r²SCAN+rVV10 run on amorphous La61Al39 oxide (remark: a learned potential made the glass) finished: mean Born charge (Al) = 2.65 e, mean Born charge (La) = 4.00 e, mean Born charge (O) = -2.32 e
r²SCAN+rVV10 run on amorphous Hf0.49Zr0.29Al0.22O1.89 (remark: a learned potential made the glass) finished: mean Born charge (Al) = 2.99 e, mean Born charge (Hf) = 4.92 e, mean Born charge (O) = -2.40 e, mean Born charge (Zr) = 5.05 e